DFT results

BEEF-vdW run on Co3Ni5Sn4 in P3m1 finished: near-Fermi-level density of states (DOS, window half-width ≈ 0.4 eV) = 0.836 states/eV per atom, spin polarisation near the Fermi level = -35.21 %, maximum local spin moment = 1.210 Bohr magnetons
r2SCAN run on Au3PO4 in I-42m finished: volume = 14.7 Å³ per atom
LDA+U run on HfVO4 in P-421m, using the HfNbO4 cell parameters finished: magnetic moment per atom = 0.17 μB/atom
MACE-MPA-0 (machine-learned potential) run on VHg in Pm-3m (remark: not the ground state) finished: arithmetic mean of the Voigt and Reuss shear moduli = 28.62 GPa, VRH-averaged elastic modulus E = 77.31 GPa, relative energy E_rel (reference: P21/m structure) = 237.8 meV per atom, ν (Hill average) = 0.351
PET-OMat-S (machine-learned potential) run on Zr3NiGe2Si2 in Pmm2, at 10 GPa finished: volume = 16.1 Å³ per atom
PBEsol run on RbYS2 in R-3m, [11-20], [0001] shear strain component = +2.4% finished: lowest optical phonon frequency at Γ (imaginary shown as negative) = 72.01 cm-1
MACE-MPA-0 (machine-learned potential) run on Ca2PdAu3Ga2 in P3m1 (remark: without LO-TO splitting) finished: ω_max(Γ) = 180 cm-1
v2-sregTM run on Mn2V3Pt2Ni3 in P4/mmm finished: magnetic moment per atom = 0.77 μB/atom
PBEsol run on Ta5WCr4 in P4/mmm finished: ΔHf = -0.02 eV per atom
TASK run on Li2MgSi in F-43m finished: theoretical bandgap energy = 0.86 eV
PBEsol run on CsNbCl6 in R-3m finished: conduction-band effective mass = 1.00 m0
PBEsol run on Ni2In-type SrF2, under 12 GPa pressure finished: theoretical minimum direct band gap = 6.599 eV
AM05 run on Au7Ge in Fm-3m finished: bulk elastic modulus = 155 GPa
r2SCAN run on Zr3Ta3Ir2 in Pmm2 finished: ΔHf = -0.47 eV per atom
r2SCAN run on CoPt6Ni in P4/mmm finished: magnetic moment per atom = 0.61 μB/atom
rVV10 run on C4H10F4GeS2 in P21/c finished: ΔHf = -0.76 eV per atom
rSCAN run on RuCo3Ag in R3m, at 8 GPa finished: magnetic moment per atom = 1.28 μB/atom
SG4 run on LuPt2Al2 in P4/nmm, under uniaxial strain of -1% in the [110] direction finished: near-Fermi-level density of states (DOS, window half-width ≈ 0.2 eV) = 0.446 states/eV per atom, strain energy = 0.904 meV per atom, uniaxial normal stress (compression negative) = -1.667 GPa
HSE06+D3 run on POF in P21, +3.6% uniaxial strain along [001], other dimensions held finished: theoretical minimum direct band gap = 5.675 eV, directionally averaged hole effective mass (harmonic mean) = 1.281 m0
HISS run on Pt3Au2Ga2 in R-3m (remark: without LO-TO splitting) finished: ω_max(Γ) = 218 cm-1
r2SCAN run on Li2CrBr4 in C2/m, ε_biax = -0.8% in the (010) plane finished: volume = 23.3 Å³ per atom
r2SCAN run on CrCo5 in Cmmm, using the CrRh5 cell parameters finished: theoretical bandgap energy = 0.00 eV
r2SCAN run on Hf3ZrPd4Ge4 in Cm, under uniaxial strain of +0.5% in the [100] direction finished: cell length a = 15.29 Å, unit-cell parameter b = 4.268 Å, cell parameter along the c axis = 7.405 Å, ρ = 10.58 g cm⁻³, avg. NN distance rNN = 2.612 Å, shortest center-to-vertex distance in the Hf coordination polyhedron = 2.717 Å
rSCAN run on WC-type RuB, under 1.5 GPa pressure finished: theoretical bandgap energy = 0.00 eV